At the TPSS level, KAu2P (space group I-42d) (+0.75% biaxial strain in the (001) plane) (remark: doubtful) shows a mean electron effective mass of 0.15 electron masses.

At the DFT (r2SCAN) level, ZrIr6Al (space group P4/mmm, No. 123) shows a density of 17.85 g/cm³, a mean distance to the nearest neighbour of 2.711 Å, a lattice constant a of 3.920 Å, a lattice constant c of 7.698 Å and a mean distance from the Ir site to its 12 nearest neighbours of 2.755 Å.

According to DFT-PBEsol, Cs2TlCl5 (space group I4mm, No. 107) (+1.5% strain along [110], no Poisson relaxation) has a calculated band gap of 2.22 eV.

At the PET-OMAD-S (machine-learned potential) level, GeSiC (space group Ima2, No. 46) (under 3 GPa pressure) shows a volume of 13.2 Å³ per atom.

According to DFT (LDA), Nb3Ni2Si3Ge (space group Cm, No. 8) has a density of states within about 0.2 eV of the Fermi level of 0.517 states/eV per atom.

At the SevenNet-0 (machine-learned potential) level, Hf6C2B (space group P-31m, No. 162) (ordered, space group P-31m, 33% unlike pairs) shows a formation energy of -0.60 eV per atom.

According to DFT (r2SCAN), CeMn3B2 (space group P6/mmm) (remark: doubtful) has a net magnetic moment of 1.00 μB per atom.

According to hybrid DFT (HSE06), CdHgV2O6 (space group P1) (P1 order with 50% unlike pairs) (remark: doubtful: it includes the strain energy of another functional's geometry) has a formation energy of -1.91 eV per atom.

According to N12, Sc2IrCo (space group P4/mmm) (remark: doubtful) has a magnetocrystalline anisotropy (positive for an easy axis) of -0.040 meV/atom and a magnetocrystalline anisotropy per volume (positive for an easy axis) of -0.418 MJ/m³.

According to DFT-PBEsol, ZrTiZnGa (space group I-4m2, No. 119) (ε_biax = -2.4% in the (001) plane) has a volume of 16.2 Å³ per atom.

At the PET-OMat-S (machine-learned potential) level, copper aluminum ditelluride (space group P4_2/m, No. 84) (remark: without LO-TO splitting) shows a highest zone-center phonon frequency of 348 cm⁻¹.

At the HSE06@PBE level, Rb2AgLaCl6 (space group Fm-3m) (-1.5% biaxial strain in the (110) plane) shows a calculated smallest direct gap of 5.505 eV.